Simulation summary

When a neutral O vacancy (next to 1 Bi and 2 Cu) in Cu2Bi5O12 (C2/m) (38-atom cell, from the pure elements) is calculated with MACE-MPA-0 (machine-learned potential), the ΔE_f is -0.55 eV.
We ran PET-MAD-S 1.6 (machine-learned potential) on H_i (q = 0) in Y2RhPt5 (Pbam, orthorhombic) (32-atom supercell, elemental reference states) and found that its ΔE_f is 0.01 eV.
We ran HSE06 on Ga_i (q = 0) in Ga4NP2As (P3m1, trigonal) (32-atom supercell, elemental reference states) (remark: doubtful: it includes the strain energy of another functional's geometry) and found that its ΔE_f is 1.04 eV.
When Vac_As (q = 0) (site 2 of 3) in ordered InP0.625As0.375 (P3m1, trigonal) (48-atom supercell, elemental reference states) is calculated with PBEsol (remark: doubtful), the ΔE_f is 2.15 eV.
When Vac_Se (q = 0) in Y3SeS2 (P-3m1, trigonal) (24-atom supercell, elemental reference states) is calculated with r2SCAN, the ΔE_f is 4.08 eV.
We ran MACE-MPA-0 (machine-learned potential) on a neutral Rb vacancy in Rb3OI (P63/mmc) (30-atom cell, from the pure elements) and found that its ΔE_f is 1.14 eV.
We ran PBEsol on Vac_Ge (q = 0) in YIrGe (Pnma, orthorhombic) (24-atom supercell, elemental reference states) and found that its ΔE_f is 3.12 eV.
We ran PBEsol on Vac_O (q = 0) (site 1 of 2) in H3CuZnO3Cl (P2_1/m, monoclinic) (36-atom supercell, elemental reference states) and found that its ΔE_f is 2.49 eV.
We ran PBEsol on a neutral Sc vacancy (site 2 of 2) in Sc2SeS (R3m) (52-atom cell, from the pure elements) and found that its ΔE_f is 2.29 eV.
When Vac_Ba (q = 0) in BaAu2GeSn (P4/nmm, tetragonal) (30-atom supercell, elemental reference states) is calculated with r2SCAN, the ΔE_f is 3.94 eV.
We ran BLYP on Vac_Al (q = 0) (site 2 of 5) in Pt3Cu2Al10 (C2/m, monoclinic) (45-atom supercell, elemental reference states) (remark: doubtful: it includes the strain energy of another functional's geometry) and found that its ΔE_f is 1.48 eV.
We ran HSE06+D3(BJ) on Vac_I (q = 0) (next to 1 Zr) in CuZrI6 (C2, monoclinic) (32-atom supercell, elemental reference states) (remark: doubtful: it includes the strain energy of another functional's geometry) and found that its ΔE_f is 1.06 eV.
We ran r2SCAN on Vac_In (q = 0) (next to 4 In and 8 Sn) in In3Sn5 (Pmmm, orthorhombic) (supercell size: 32 atoms, chemical potential limit: Sn-rich) (remark: doubtful: it includes the strain energy of another functional's geometry) and found that its ΔE_f is 0.49 eV.
When a neutral S vacancy (site 6 of 8) in TaW2MoS8 (P1) (24-atom cell, from the pure elements) is calculated with rVV10, the ΔE_f is 2.99 eV.
We ran HSE06 on a neutral Pd vacancy (site 1 of 3) in La3Pd4 (R-3) (28-atom cell, Pd-rich) (remark: doubtful: it includes the strain energy of another functional's geometry) and found that its ΔE_f is 1.69 eV.
When Vac_S (q = 0) in Pu2O2S (P-3m1, trigonal) (30-atom supercell, elemental reference states) is calculated with r2SCAN (remark: doubtful: it includes the strain energy of another functional's geometry), the ΔE_f is 4.24 eV.
We ran HSE06 on Vac_Nb (q = 0) (site 3 of 3) in Nb7Pt (R-3m, rhombohedral) (supercell size: 32 atoms, chemical potential limit: Pt-rich) (remark: doubtful: it includes the strain energy of another functional's geometry) and found that its ΔE_f is 3.70 eV.
We ran PBEsol on Vac_Mo (q = 0) in Hf2MoGa5 (I4/mmm, tetragonal) (32-atom supercell, elemental reference states) and found that its ΔE_f is 0.24 eV.
When Vac_Si (q = 0) (site 1 of 2) in ScSi2TaO8 (I-4, tetragonal) (48-atom supercell, elemental reference states) is calculated with AM05 (remark: doubtful: it includes the strain energy of another functional's geometry), the ΔE_f is 14.15 eV.
When Ti_Pd (q = 0) (next to 10 Pd and 2 Ti) in TiPd7 (Fm-3m, cubic) (supercell size: 32 atoms, chemical potential limit: Ti-rich) is calculated with PBEsol, the ΔE_f is -2.06 eV.
When Cs_i (q = 0) in Cs3H2F (P-3m1, trigonal) (24-atom supercell, elemental reference states) is calculated with r2SCAN+D3(BJ)-ATM, the ΔE_f is 2.86 eV.
We ran TM on Vac_Pd (q = 0) in Hf2Pd (Fd-3m, cubic) (supercell size: 24 atoms, chemical potential limit: Pd-rich) (remark: doubtful: it includes the strain energy of another functional's geometry) and found that its ΔE_f is 3.11 eV.
We ran AM05 on Se_S (q = 0) (next to 1 Cd and 3 Mg) in ordered Mg0.2Cd0.8S0.6Se0.4 (P1, triclinic) (30-atom supercell, elemental reference states) (remark: doubtful: it includes the strain energy of another functional's geometry) and found that its ΔE_f is 0.32 eV.
When Vac_In (q = 0) in MgInAl (I4mm, tetragonal) (27-atom supercell, elemental reference states) is calculated with r2SCAN (remark: doubtful), the ΔE_f is 0.54 eV.
When a neutral Xe interstitial in Mg2TiGa (P4/mmm) (32-atom cell, from the pure elements) is calculated with HSE06 (remark: doubtful: it includes the strain energy of another functional's geometry), the ΔE_f is 9.04 eV.
We ran PET-OMat-S (machine-learned potential) on a neutral P vacancy (next to 3 Mo, 2 Nb and 1 Ta) in TaNbMoP3 (Cm) (36-atom cell, from the pure elements) and found that its ΔE_f is 3.45 eV.
When Va_W (q = 0) (next to 8 W) in VW3 (Fm-3m, cubic) (supercell size: 32 atoms, chemical potential limit: W-rich) is calculated with OFR2 (remark: doubtful: it includes the strain energy of another functional's geometry), the ΔE_f is 4.53 eV.
We ran MS-B86bl on Vac_Hg (q = 0) (site 1 of 2) in Cd5Hg2Se7 (P1, triclinic) (28-atom supercell, elemental reference states) (remark: doubtful: it includes the strain energy of another functional's geometry) and found that its ΔE_f is 2.27 eV.
We ran PBEsol on a neutral Na vacancy in NaLi2LaBi2 (C2/m) (24-atom cell, from the pure elements) and found that its ΔE_f is 1.02 eV.
When Vac_N (q = 0) in LaRuNAs (P4/nmm, tetragonal) (32-atom supercell, elemental reference states) is calculated with r2SCAN, the ΔE_f is 1.37 eV.
We ran PET-OMAD-S (machine-learned potential) on Vac_Cd (q = 0) (site 1 of 6) in Cd6HgTe7 (P1, triclinic) (28-atom supercell, elemental reference states) and found that its ΔE_f is 2.23 eV.
When Vac_N (q = 0) (site 2 of 3) in Ga6AlN3P4 (R3m, rhombohedral) (56-atom supercell, elemental reference states) is calculated with PET-OMAD-S (machine-learned potential), the ΔE_f is 2.38 eV.